crystal & symmetry & theory & result \\
\hline
Rb$_2$NbPdS$_4$ & Fddd & HSE & calculated band gap 1.06 eV \\
La$_2$NiNpS$_5$ & Cmc2$_1$ & r²SCAN & electrons per atom (filled shells, Np 5f) 4.1; band centre from the Fermi level (filled shells, Np 5f) -0.83 eV; electrons per atom (filled shells, S 3p) 4.6; band centre from the Fermi level (filled shells, S 3p) -3.73 eV \\
VNiAl2 & P4/mmm & r²SCAN & electrons per atom (filled shells, V 3d) 4.1; band centre from the Fermi level (filled shells, V 3d) -1.55 eV; electrons per atom (filled shells, Ni 3d) 8.9; band centre from the Fermi level (filled shells, Ni 3d) -1.76 eV; electrons per atom (filled shells, Al 3p) 2.3; band centre from the Fermi level (filled shells, Al 3p) -3.62 eV \\
La6Ag3Ga & P21/m & r²SCAN & states at the Fermi level per eV per atom of its element (La 5d) 0.99; states at the Fermi level per eV per atom of its element (La 4f) 0.12; states at the Fermi level per eV per atom of its element (Ag 4d) 0.053; states at the Fermi level per eV per atom of its element (Ga 4s) 0.031; states at the Fermi level per eV per atom of its element (Ga 4p) 0.34 \\
Rb$_3$Sr$_2$PuO$_6$ & C2/m & r2SCAN+U & magnetic moment 0.25 μB per atom \\
Sr$_3$Hf$_2$O$_7$ & Ccce & r²SCAN & electron effective mass 0.79 electron masses \\
Zr2TiCu & P4/mmm & r²SCAN & plasma frequency 3.39 eV; rms Fermi velocity 3.58 ×10⁵ m/s; resistivity times mean free path 16.4 ×10⁻¹⁶ Ω m²; lowest plasma frequency 2.70 eV; highest plasma frequency 3.69 eV; resistivity times mean free path along best axis 13.8 ×10⁻¹⁶ Ω m² \\
LiVPO$_4$ & Cmcm & r2SCAN+U & electron mass (along a) 1.2 m_e; electron mass (along c) 1.6 m_e; electron mass (along b) 1.6 m_e \\
RbPdPSe$_4$ & I4/mcm & r2SCAN+rVV10 & nearest neighbours (P–Se) 2.22 Å; nearest neighbours (Pd–Se) 2.45 Å; nearest neighbours (Rb–Se) 3.51 Å \\
Ce$_2$ThO$_6$ & Immm & r²SCAN & electron density of states mass 16 m_e; effective density of conduction states at 300 K 1.6e+21 per cm³; distance to the next conduction band 0.00 eV; hole mass 1.6 m_e; hole density of states mass 4.8 m_e; effective density of valence states at 300 K 2.6e+20 per cm³ \\
RbTl2Ni2F7 & I4/mmm & HSE & calculated least direct gap 4.95 eV; calculated band gap with spin-orbit coupling 4.79 eV \\
RbTlCdBr4 & P21/m & r2SCAN+rVV10 & nearest neighbours (Cd–Br) 2.58 Å; nearest neighbours (Tl–Br) 3.35 Å; nearest neighbours (Rb–Br) 3.37 Å \\
Sc$_3$Mg$_2$Ga$_4$ & C2/m & r²SCAN & plasma frequency 3.51 eV; rms Fermi velocity 4.26 ×10⁵ m/s; resistivity times mean free path 18.2 ×10⁻¹⁶ Ω m²; lowest plasma frequency 3.18 eV; highest plasma frequency 3.99 eV; resistivity times mean free path along best axis 14.7 ×10⁻¹⁶ Ω m² \\
CaAlGe & P$\bar{6}$m2 & r²SCAN & colour CIELAB (L*) 69; colour CIELAB (a*) -7; colour CIELAB (b*) -4; colour CIELAB (C*) 8 \\
K$_3$BiO$_3$ & I$\bar{4}$3m & r²SCAN & distance to the next valence band 0.00 eV \\
RbNa$_2$InF$_6$ & R3 & r2SCAN shifted to the HSE06 gap & refractive index at 589 nm (across c) 1.41; refractive index at 589 nm (along c) 1.40 \\